DFT results

- alpha-alumina (space group R$\bar{3}$c, No. 167), $\mathrm{Os_{Al}}$, charge +1, spin 1, about C1 symmetry, nucleus: Al with 6 O at 1.83 to 2.00 Å, 2.87 Å from the atom with the most spin: HSE06 hybrid DFT (remark: not fully relaxed; the isotropic part lacks core polarization) isotropic ²⁷Al HFCC 9.13 MHz, ²⁷Al dipolar hyperfine coupling b (A$_{∥}$ = a$_{iso}$ + 2b) 0.94 MHz
- wurtzite aluminum nitride (space group P6$_{3}$mc, No. 186), nearest-neighbor $\mathrm{Ge_{Al}}$–$\mathrm{Y_{Al}}$ pair, charge 0, spin 1/2, about C1 symmetry, nucleus: Al with 4 N at 1.87 to 1.89 Å, 3.17 Å from the atom with the most spin: r²SCAN on HSE06 geometries (remark: this charge is never the stable one; the isotropic part lacks core polarization) isotropic ²⁷Al HFCC 29.8 MHz, ²⁷Al dipolar hyperfine coupling b (A$_{∥}$ = a$_{iso}$ + 2b) 2.28 MHz